A knocked-on sulfur atom in MoS<sub>2</sub> (molybdenum sulfide) (2H, 3-fold Mo-coordinated, 150 atoms at 0 K, r2SCAN+rVV10 cell, knock-on direction ~3° off [0001], 47° off a bond direction, 0.2 Å miss distance to the S atom 3.1 Å downstream) was studied in r2SCAN molecular dynamics (remark: not checked against measurements; from the kinematics of one head-on collision with a free atom), where its kinematic threshold energy E<sub>th</sub> of incident Xe ions for any lasting lattice damage equals 49.3 eV and its knock-on threshold E<sub>th</sub> (incident electron energy, any stable defect) equals 341 keV.